Simulation summary

Q: What does PBEsol give for the (11-20) surface plane of AlInO3 (space group R3c) (film thickness 10.3 Å)?
A: The mean nearest-neighbor separation is 1.913 angstrom, the film thickness t from the outermost nuclear positions is 9.548 angstrom and the shortest interatomic contact is 1.809 angstrom.

Task: estimate the PBEsol result for the (11-20) surface plane of Ga3AlP2As2 (space group R3m) (film thickness 5.9 Å).
Answer: mean nearest-neighbor separation 2.378 angstrom, film thickness t from the outermost nuclear positions 4.523 angstrom and shortest interatomic contact 2.322 angstrom

Task: estimate the PBEsol result for the (010) surface plane of WTiO4 (space group Cmmm) (film thickness 13.7 Å).
Answer: mean nearest-neighbor separation 1.945 angstrom, film thickness t from the outermost nuclear positions 13.19 angstrom and shortest interatomic contact 1.838 angstrom

Q: What does PBEsol give for the (001) surface plane of Ti2Mo5 (space group C2/m) (film thickness 13.9 Å)?
A: The mean nearest-neighbor separation is 2.605 angstrom, the film thickness t from the outermost nuclear positions is 12.59 angstrom and the shortest interatomic contact is 2.451 angstrom.

Task: estimate the PBEsol result for the (001) surface of γ-SnF2 (space group P41212) (10.3 Å film).
Answer: mean nearest-neighbor separation 2.089 angstrom, film thickness t from the outermost nuclear positions 8.084 angstrom and shortest interatomic contact 2.062 angstrom

Q: What does PBEsol give for a (10-10)-oriented film of InGaAlAs3 (ca. 7 Å thick, in the ordered crystal's own setting, outermost As sites occupied by Sb)?
A: The mean nearest-neighbor separation is 2.530 angstrom, the height difference Δz between the highest and lowest atoms is 6.032 angstrom and the dNN between a substituted site and the rest of the film is 2.563 angstrom.

Task: estimate the PBE result for the (100) surface plane of TiSiO4 (space group Pmn21) (film thickness 8.5 Å).
Answer: mean nearest-neighbor separation 1.745 angstrom, film thickness t from the outermost nuclear positions 7.530 angstrom and shortest interatomic contact 1.657 angstrom

Task: estimate the PBE result for the (100) surface plane of Ta2O5 (space group Cmmm) (film thickness 7.7 Å).
Answer: mean nearest-neighbor separation 1.904 angstrom, film thickness t from the outermost nuclear positions 6.351 angstrom and shortest interatomic contact 1.852 angstrom

Q: What does PBE give for a (001)-oriented film of Fe2NiO3 (thickness ≈ 13 Å, Cu substituted for the outermost Fe)?
A: The mean nearest-neighbor separation is 2.057 angstrom, the height difference Δz between the highest and lowest atoms is 11.37 angstrom and the dNN between a substituted site and the rest of the film is 2.114 angstrom.

Task: estimate the PBEsol result for the (110) surface of CdSnS2 (space group P4/mmm) (8.4 Å film).
Answer: mean nearest-neighbor separation 2.697 angstrom, film thickness t from the outermost nuclear positions 5.589 angstrom and shortest interatomic contact 2.608 angstrom

Task: estimate the PBEsol result for the (11-20) surface plane of CoAl2 (space group P-3m1) (film thickness 4.1 Å).
Answer: mean nearest-neighbor separation 2.377 angstrom, film thickness t from the outermost nuclear positions 2.925 angstrom and shortest interatomic contact 2.198 angstrom

Q: What does PBEsol give for the (010) surface plane of La2PtAuAl6 (space group Cm) (film thickness 4.3 Å)?
A: The mean nearest-neighbor separation is 2.616 angstrom, the film thickness t from the outermost nuclear positions is 2.557 angstrom and the shortest interatomic contact is 2.447 angstrom.

Q: What does PBE give for the (001) surface plane of Pd2SiGe (space group P21) (film thickness 10.7 Å)?
A: The mean nearest-neighbor separation is 2.453 angstrom, the film thickness t from the outermost nuclear positions is 9.360 angstrom and the shortest interatomic contact is 2.365 angstrom.

Task: estimate the PBE result for the (110) surface of Mg2Pb (space group Fm-3m) (4.9 Å film).
Answer: mean nearest-neighbor separation 2.987 angstrom, film thickness t from the outermost nuclear positions 2.929 angstrom and shortest interatomic contact 2.987 angstrom

Task: estimate the PBEsol result for the (100) surface plane of CdZn4SSe4 (space group Imm2) (film thickness 8.0 Å).
Answer: mean nearest-neighbor separation 2.373 angstrom, film thickness t from the outermost nuclear positions 6.570 angstrom and shortest interatomic contact 2.257 angstrom

Q: What does PBEsol give for the (10-10) surface plane of Pb2SSe (space group R-3m) (film thickness 6.1 Å)?
A: The mean nearest-neighbor separation is 2.742 angstrom, the film thickness t from the outermost nuclear positions is 5.553 angstrom and the shortest interatomic contact is 2.616 angstrom.